DFT-PBE gives orthorhombic Ba₂CdAs₂(100) (space group Cmc2₁) (9.1 Å thick film) an ionization energy of 3.39 eV.

optB88-vdW gives a sheet of monoclinic PdSeO₃ (space group P2₁/m) (2 layers thick) an ionization energy of 5.31 eV.

hybrid DFT (HSE06) gives a sheet of W2Se3S (space group Cm) (1 layer) (remark: doubtful) an ionization energy of 5.77 eV.

DFT-PBE predicts that a neutral V_Te center (site 2 of 5) in a sheet of BiSb₃SeTe₅ (supercell of 20 atoms) (remark: doubtful) has an ionization energy of 4.65 eV.

HSE06@PBE predicts that orthorhombic ZnSiN₂(100) (space group Pna2₁) (10.5 Å thick film) has an ionization energy of 6.55 eV.

HSE06@PBE predicts that ferroelectric orthorhombic HfO₂(100) (7.9 Å thick film) has an ionization energy of 8.32 eV.

DFT-PBE gives rhombohedral LuAlO₃(112̄0) (space group R3c) (10.5 Å thick film) an ionization energy of 6.28 eV.

DFT (r2SCAN) predicts that tetragonal SiS₂(110) (space group I4̄2d) (13.3 Å thick film) has an ionization energy of 7.03 eV.